First-principles data

With HSE06, we obtain for monoclinic SrLaMnSbO6 (Pc) a calculated band-gap energy of 3.21 eV. With HSEsol, we obtain for orthorhombic HfV2O6 (Pbcn) a calculated band-gap energy of 1.93 eV. Calculations on Sc2GeTe4 (R-3m) with r²SCAN+rVV10 yield a calculated band-gap energy of 0.84 eV. With HSE06, we obtain for tetragonal SrCuF4 (I4/mcm) a calculated band-gap energy of 5.56 eV. Calculations on V6W3Mo (P21/m) with PBEsol yield a calculated band-gap energy of 0.00 eV. Experimentally, RuSbTe (P21/c) has a band gap of 0.5 eV (thermal gap, from data above 500 K, resistivity vs temperature). With HSE06, we obtain for arsenopyrite-type RuSbTe (P21/c) a calculated band-gap energy of 1.07 eV. Calculations on Sr6Ga3O (Cmc21) with HSE06 yield a calculated band-gap energy of 0.00 eV. With HSEsol, we obtain for CuV2O6 (P-1) a calculated band-gap energy of 3.37 eV.